Simulation summary

- ordered Mg0.375Zn0.625O [Pm, no. 6]: GGA-PBE formation energy -1.87 eV atom⁻¹
- B3 C1 Ir2 [Pmn21, no. 31]: GGA-PBE formation energy 0.11 eV atom⁻¹
- Br1 Cu1 Mg1 P1 [R3m, no. 160]: PBE+D3(BJ) formation energy -0.59 eV atom⁻¹
- Ge1 Sc2 Se1 Te3 [R3m, no. 160]: PET-MAD-S 1.6 (machine-learned potential) (remark: doubtful: it includes the strain energy of another functional's geometry) formation energy -0.50 eV atom⁻¹
- Cl3 Cs2 Ge1 I3 [R3m, no. 160]: GGA-PBEsol formation energy -1.25 eV atom⁻¹
- Nb1 O6 Pb2 Zr1 [Fm-3m, no. 225]: GGA-PBEsol formation energy -2.31 eV atom⁻¹
- Al1 C2 Cr4 Pb1 [P-6m2, no. 187]: GGA-PBE (remark: doubtful: it includes the strain energy of another functional's geometry) formation energy 0.07 eV atom⁻¹
- ZnSiO3 [Pnma]: MACE-MPA-0 (machine-learned potential) formation energy -2.14 eV atom⁻¹ [lab value: ZnSiO3 (phase not stated): formation enthalpy -294.6 kcal/mol (298 K)]
- S3 Se1 Ti1 V1 [P3m1, no. 156]: SevenNet-0 (machine-learned potential) (remark: doubtful: it includes the strain energy of another functional's geometry) formation energy -0.95 eV atom⁻¹
- WTaS4 [P-6m2]: r2SCAN+rVV10 formation energy -1.10 eV atom⁻¹
- Ge2 Mo1 Ru1 [P21, no. 4]: PET-OMAD-S (machine-learned potential) formation energy -0.25 eV atom⁻¹
- Sn3As4 [P63/m]: PET-MAD-S 1.6 (machine-learned potential) formation energy 0.16 eV atom⁻¹